Simulation summary

Crystal, Space group, System, Functional, Remark, Result
Au, Fm-3m, "Ge solute–vacancy exchange jump into a neighboring Au site, jump vector (0, 0.5, 0.5) in fractional coordinates, jump length 2.92 Å", r2SCAN + a wind-force scattering model, this method missed its lab check, "wind effective valence times resistivity, K, with the current parallel to the atomic jump (negative sign for a wind force along the electron flow) -393 uOhm cm"
Ta, Im-3m, "Nb solute–vacancy exchange jump into a neighboring Ta site, jump vector (0.5, 0.5, 0.5) in fractional coordinates, jump length 2.86 Å", PBEsol + a wind-force scattering model, the same calculation in r2SCAN missed its lab check; its sign is often wrong in transition metals, "wind effective valence times resistivity, K, with the current parallel to the atomic jump (negative sign for a wind force along the electron flow) 126 uOhm cm"
Ru, P63/mmc, "jump of one solute Ge atom into a neighboring Ru vacancy, 2.64 Å jump with fractional vector 0.33, 0.67, 0.5", r2SCAN + a wind-force scattering model, this method missed its lab check; its sign is often wrong in transition metals, "wind effective valence times resistivity, K, with the current parallel to the atomic jump (negative sign for a wind force along the electron flow) 86 uOhm cm; wind-force parameter K = Z*w ρ for c-axis current (negative when the electron wind pushes the atom along the electron flow) 103 uOhm cm; wind-force coefficient K, product of the wind effective valence and the resistivity, with current normal to the c axis (negative = pushed with the electron flow) 53 uOhm cm"
W, Im-3m, "Ru solute–vacancy exchange jump into a neighboring W site, jump vector (0.5, 0.5, 0.5) in fractional coordinates, jump length 2.74 Å", PBEsol + a wind-force scattering model, the same calculation in r2SCAN missed its lab check; its sign is often wrong in transition metals, "wind effective valence times resistivity, K, with the current parallel to the atomic jump (negative sign for a wind force along the electron flow) -288 uOhm cm"
Cu, Fm-3m, "Cr solute–vacancy exchange jump into a neighboring Cu site, jump vector (0, 0.5, 0.5) in fractional coordinates, jump length 2.53 Å", PBEsol + a wind-force scattering model, the same calculation in r2SCAN missed its lab check, "wind effective valence times resistivity, K, with the current parallel to the atomic jump (negative sign for a wind force along the electron flow) -175 uOhm cm"
Nb, Im-3m, "Hf solute–vacancy exchange jump into a neighboring Nb site, jump vector (0.5, 0.5, 0.5) in fractional coordinates, jump length 2.86 Å", PBEsol + a wind-force scattering model, the same calculation in r2SCAN missed its lab check; its sign is often wrong in transition metals, "wind effective valence times resistivity, K, with the current parallel to the atomic jump (negative sign for a wind force along the electron flow) 72 uOhm cm"
Ag, Fm-3m, "jump of one solute Pd atom into a neighboring Ag vacancy, 2.9 Å jump with fractional vector 0, 0.5, 0.5", PBEsol + a wind-force scattering model, the same calculation in r2SCAN missed its lab check, "wind effective valence times resistivity, K, with the current parallel to the atomic jump (negative sign for a wind force along the electron flow) -109 uOhm cm"
Mo, Im-3m, "Zr solute–vacancy exchange jump into a neighboring Mo site, jump vector (0.5, 0.5, 0.5) in fractional coordinates, jump length 2.73 Å", LAK + a wind-force scattering model, the same calculation in r2SCAN missed its lab check; its sign is often wrong in transition metals, "wind effective valence times resistivity, K, with the current parallel to the atomic jump (negative sign for a wind force along the electron flow) 72 uOhm cm"
Al, Fm-3m, "Ta solute–vacancy exchange jump into a neighboring Al site, jump vector (0, 0.5, 0.5) in fractional coordinates, jump length 2.83 Å", PBEsol + a wind-force scattering model, the same calculation in r2SCAN missed its lab check, "wind effective valence times resistivity, K, with the current parallel to the atomic jump (negative sign for a wind force along the electron flow) -1141 uOhm cm"